{"formula": "Ru2TaTi", "sg": "Cmmm", "case": "iron-for-ruthenium substitution (site 1 of 2), 1 out of 12", "xc": "DFT (PBEsol)", "density of states within about 0.4 eV of the Fermi level [states/eV per atom]": 0.843, "spin polarisation near the Fermi level [%]": 8.56, "net spin moment of the cell [μB]": 1.846, "largest spin moment on one atom [μB]": 1.623}
{"formula": "Pt2Ge", "sg": "P31m", "xc": "r2SCAN meta-GGA", "remark": "doubtful", "density of states within about 0.4 eV of the Fermi level [states/eV per atom]": 0.202}
{"formula": "B2 RuV", "sg": "Pm-3m", "case": "indium-for-vanadium substitution, 25% In-doped", "xc": "r2SCAN meta-GGA", "density of states within about 0.4 eV of the Fermi level [states/eV per atom]": 0.702, "spin polarisation near the Fermi level [%]": 64.40, "net spin moment of the cell [μB]": 1.823, "largest spin moment on one atom [μB]": 0.905}
{"formula": "IrSc3Y3Te2", "sg": "P31m", "case": "neutral scandium monovacancy, cell size N_atoms = 27", "xc": "DFT (PBEsol)", "density of states within about 0.4 eV of the Fermi level [states/eV per atom]": 0.912}